Simulation summary

## Zn2Cd2SrBa in P-3m1
DFT (PBEsol) results
softest optical mode frequency at q = 0 (negative if unstable): 56.13 cm⁻¹

## LiVN2 in I-42d
vdW-DF-cx results
softest optical mode frequency at q = 0 (negative if unstable): 256.8 cm⁻¹